According to PET-OMat-S (machine-learned potential), Au4Al3 (space group I4/mmm) has a lowest optical phonon frequency at Γ (imaginary shown as negative) of 30.99 cm⁻¹.

According to PET-OMat-S (machine-learned potential), NiCuIn4 (space group I422) has a lowest optical phonon frequency at Γ (imaginary shown as negative) of 71.53 cm⁻¹.

According to PET-OMat-S (machine-learned potential), Ni4MnGe3 (space group Im-3m) (remark: not the ground state) has a lowest optical phonon frequency at Γ (imaginary shown as negative) of -59.99 cm⁻¹.

At the rigid-ion Morse (force field) level, Ca2TiO4 (space group Pbam) shows a lowest optical phonon frequency at Γ (imaginary shown as negative) of 131.6 cm⁻¹.

At the DFT (PBEsol) level, CsLiZnSe2 (space group I-4m2) shows a lowest optical phonon frequency at Γ (imaginary shown as negative) of 58.39 cm⁻¹, an average high-frequency dielectric constant of 5.401, a static refractive index n(0) averaged over directions of 2.324 and a birefringence Δn (ne − no) of -0.162.

According to r2SCAN meta-GGA, gamma-TiCu (space group P4/nmm) (shear strain of +3% between the [100] and [001] directions) has a lowest optical phonon frequency at Γ (imaginary shown as negative) of 174.1 cm⁻¹.

At the r2SCAN meta-GGA level, AlS (space group Pnnm) shows a lowest optical phonon frequency at Γ (imaginary shown as negative) of 80.60 cm⁻¹, a direction-averaged lattice contribution to the thermal conductivity at 300 K of 15.36 W/(m K) and a mean phonon thermal conductivity κph at 300 K, excluding phonon-isotope scattering of 15.50 W/(m K).

According to HSE06 hybrid DFT, MgHgTe2 (space group P-4m2) (+1% biaxial strain in the (001) plane, other dimensions held) has a lowest optical phonon frequency at Γ (imaginary shown as negative) of 36.43 cm⁻¹.